DFT results

With transition-state theory on rev-vdW-DF2//r2SCAN+rVV10, we obtain for the reaction Ru(tmm)(CO)3 → Ru(CO)3* + tmm* (Ru(tmm)(CO)3 = tricarbonyl(trimethylenemethane)ruthenium) at a full inhibitor layer of p-toluidine (bound by toluidine → C7H8N* + ½ H2; 4.0 per nm²), less one molecule per cell, on bare (111) face of copper (at a gas pressure of 10 Pa, in a 1.48 nm² simulation cell) (remark: not checked against measurements; from a constrained structure, not a true saddle; the inhibitors move aside, over an unknown barrier; the top may be a constrained point on the way into the layer; with estimated vibrations) a log10(k/s⁻¹) from the adsorbed state at 250 °C of 4.0.
With transition-state theory on rev-vdW-DF2//r2SCAN+rVV10, we obtain for the reaction O-[C3H9Si]* + AlHMe2 → O-AlHMe* + [C3H9Si]Me (AlHMe2 = hydridodimethylaluminium) at a full inhibitor layer of (dimethylamino)trimethylsilane (bound by SiMe3(NMe2) + H* → SiC3H9* + C2H7N; 2.8 per nm²) on a-SiO2 (4.1 OH/nm²) (at a gas pressure of 10 Pa, in a 1.45 nm² simulation cell) (remark: not checked against measurements; one patch of a glass that a learned potential made; the slab has a lower form; with estimated vibrations) a log10 of the site-normalized net reaction rate in s⁻¹ at 150 °C, with competing channels neglected of -11.3, a log10 of the site-normalized net reaction rate in s⁻¹ at 250 °C, with competing channels neglected of -9.6 and a log10 of the site-normalized net reaction rate in s⁻¹ at 350 °C, with competing channels neglected of -8.4.
With optB88-vdW//r2SCAN+rVV10, we obtain for tricarbonyl(trimethylenemethane)ruthenium adsorbed on a full inhibitor layer of phenol (bound by phenol → C6H5O* + H*; 1.7 per nm²) on amorphous Si3N4 with 4.3 NH2 and 4.3 NH per nm² (1.16 nm² cell) (remark: not checked against measurements; one patch of a glass that a learned potential made; the slab has a lower form) a molecular adsorption energy (negative if bound) of -0.95 eV.
Calculations on tetrakis(tert-butoxo)hafnium adsorbed on a full inhibitor layer of ethanol (bound by EtOH + OH* → C2H5O* + H2O; 5.9 per nm²), less one molecule per cell, on a-HfO2 (6.7 OH/nm²) (simulation cell cross-section 1.19 nm²) with r2SCAN+rVV10 (remark: not checked against measurements; crowded by its periodic images; one patch of a glass that a learned potential made) yield a molecular adsorption energy (negative if bound) of -1.11 eV.
With transition-state theory on optB88-vdW//r2SCAN+rVV10, we obtain for H2 adsorbed on wurtzite CoO(0001) with 5.7 bridging OH per nm² (a model of cobalt's native oxide), carrying the product of RuCp2 → C10H9Ru* + H* (by C-H scission, and then H2O leaves to the gas, taking the surface's OH with it) (1.40 nm² cell, gas at 10 Pa) (remark: not checked against measurements; the precursor's own reaction is doubtful; this method nearly closes the oxide's gap) a lg θ_eq for molecular adsorption at 250 °C, with no reactions considered of -7.8.
Calculations on the reaction TiBr4 → TiBr3* + Br* at a full inhibitor layer of (dimethylamino)trimethylsilane (bound by SiMe3(NMe2) → SiC5H14N* + ½ H2; 1.9 per nm²), less one molecule per cell, on bare Ru(0001) (1.57 nm² cell, gas at 10 Pa) with transition-state theory on r2SCAN+rVV10 (remark: not checked against measurements; an unconfirmed saddle; the inhibitors move aside, over an unknown barrier; with estimated vibrations) yield a log10 of the frequency factor for reaction of the adsorbed molecule in s⁻¹ at 400 °C of 13.2 and a log10(k/s⁻¹) from the adsorbed state at 400 °C of 9.0.
Calculations on the reaction WOCl4 → WOCl3* + Cl* at a full inhibitor layer of aniline (bound by aniline → C6H6N* + ½ H2; 2.7 per nm²) on bare W(110) (1.48 nm² cell) with rev-vdW-DF2//r2SCAN+rVV10 (remark: not checked against measurements; from a constrained structure, not a true saddle) yield a transition-state energy referenced to the reactants at infinite separation of -1.22 eV.
Calculations on the reaction RuCpEt(CO)2 → Ru(C5H5)Et(CO)* + CO* (RuCpEt(CO)2 = dicarbonyl(cyclopentadienyl)(ethyl)ruthenium) at a full inhibitor layer of acetic acid (bound by AcOH → C2H3O2* + ½ H2; 5.6 per nm²), less one molecule per cell, on clean (100) surface of TiN (at a gas pressure of 10 Pa, in a 1.78 nm² simulation cell) with transition-state theory on rev-vdW-DF2//r2SCAN+rVV10 (remark: not checked against measurements; the product can fall back, so it assumes a further step that takes 1 s; with estimated vibrations) yield a log10 of the site-normalized net reaction rate in s⁻¹ at 150 °C, with competing channels neglected of -25.2, a log10 of the site-normalized net reaction rate in s⁻¹ at 250 °C, with competing channels neglected of -23.5 and a log10 of the site-normalized net reaction rate in s⁻¹ at 350 °C, with competing channels neglected of -22.3.
Calculations on the reaction Ru(cymene)(chd) → C16H21Ru* + H* (by C-H scission, and then H2O leaves to the gas, taking the surface's OH with it; Ru(cymene)(chd) = (1,3-cyclohexadiene)(p-cymene)ruthenium) on Cu2O(100) with 5.6 bridging OH per nm² (a model of copper's native oxide) (1.43 nm² cell) with rev-vdW-DF2//r2SCAN+rVV10 (remark: not checked against measurements) yield a reaction energy from the separated reactants to the separated products of -0.46 eV.
With r2SCAN+rVV10, we obtain for MoOCl4 adsorbed on Si(100)-(2×1), with one Cl on each dimer atom (1.18 nm² cell) an adsorption-induced change in cell dipole moment, positive with the positive end outward of -0.15 e Å, a zero-point energy correction to the adsorption energy of 0.01 eV and a ΔS_ads^harm at 250 °C, 1 bar of -166 J/(mol K).
Calculations on MoCl5 adsorbed on a full inhibitor layer of 1-hexene (bound by BuCHCH2 → BuCHCH2*; 3.3 per nm²), less one molecule per cell, on bare (110) face of molybdenum (simulation cell cross-section 1.54 nm²) with transition-state theory on optB88-vdW//r2SCAN+rVV10 (remark: not checked against measurements; the inhibitors move aside, over an unknown barrier; with estimated vibrations) yield a k_B T² d ln k_des/dT for molecular desorption at 400 °C of 5.86 eV, a decadic logarithm of the molecular desorption rate constant in s⁻¹ at 250 °C of -38.5, a decadic logarithm of the molecular desorption rate constant in s⁻¹ at 400 °C of -25.8 and a decadic logarithm of the molecular desorption rate constant in s⁻¹ at 550 °C of -17.9.
Calculations on dicarbonyl(methylcyclopentadienyl)(nitrosyl)molybdenum adsorbed on amorphous MoO3 with 4.1 OH per nm² (a model of molybdenum's native oxide) (1.46 nm² cell) with transition-state theory on rev-vdW-DF2//r2SCAN+rVV10 (remark: not checked against measurements; one patch of a glass that a learned potential made) yield a k_B T² d ln k_des/dT for molecular desorption at 250 °C of 0.83 eV, a decadic logarithm of the molecular desorption rate constant in s⁻¹ at 150 °C of 8.5, a decadic logarithm of the molecular desorption rate constant in s⁻¹ at 250 °C of 10.4, a decadic logarithm of the molecular desorption rate constant in s⁻¹ at 350 °C of 11.7 and a decadic logarithm of the molecular desorption rate constant in s⁻¹ at 450 °C of 12.6.